Crystal; Symmetry; System; Method; Remark; Result
α-quartz GeO2; P3121; Ca on Ge's site; DD-RSH-CAM; this charge state isn't settled; "dNN(Ca–O) at q = -2 2.14 angstrom; Δr(Ca) from the lattice site, q = -2 0.27 angstrom"
rhombohedral BaTiO3; -; Ca-on-Ba substitution; HSE06; this charge state isn't settled; "dNN(Ca–O) at q = +4 2.36 angstrom; Δr(Ca) from the lattice site, q = +4 0.51 angstrom"